Within MACE-MPA-0 (machine-learned potential), La3B2C2As2 (space group C2/m) (remark: without LO-TO splitting) is found to have a highest-frequency Γ mode without LO–TO splitting of 1339 cm-1. rhombohedral Pb3Zn2STe4 (space group R3m, No. 160) was studied in r2SCAN, where its E_f equals -0.41 eV per atom. monoclinic C2H4Sb4 (space group P21/c, No. 14) was studied in OFR2, where its density of states within about 0.4 eV of the Fermi energy equals 0.151 states/eV per atom. cubic Na6PO5Br (space group F-43m, No. 216) was studied in SG4, where its conduction-band effective mass equals 0.42 m_0.